Computed values

Formula	Theory	Shortest Ti–N bond length between adsorbate and surface [angstrom]	Minimum Ti(ads)-Ti(surf) bond distance [angstrom]	Shortest Cl–Ti bond length between adsorbate and surface [angstrom]	Shortest N–Ti bond length between adsorbate and surface [angstrom]	Longest titanium-carbon bond length in the adsorbate [angstrom]	Longest C-C bond length in the adsorbate [angstrom]
TiCpNCl adsorbed on N/Ti-terminated TiN(100)	rev-vdW-DF2	2.06	2.78	2.54	1.84	2.48	1.44